Simulation summary

r²SCAN run on orthorhombic CaLa3Au2 (#26), (0 1 1) surface plane, top layer Au, then CaLa finished: workfunction = 2.92 eV
r²SCAN run on hexagonal La3NiIr2Zn3 (#189), (11-20) surface plane, top layer Zn, then 2 La finished: workfunction = 2.46 eV